DFT results

We ran rVV10 on bcc Ar [Im-3m] and found that its ΔE vs. HCP is 5.31 meV atom⁻¹.

When Xe [Fm-3m] is calculated with r2SCAN (remark: doubtful: it includes the strain energy of another functional's geometry), the ΔE vs. HCP is 1.81 meV atom⁻¹.

We ran rVV10 on Kr [R-3m] and found that its ΔE vs. HCP is 0.01 meV atom⁻¹.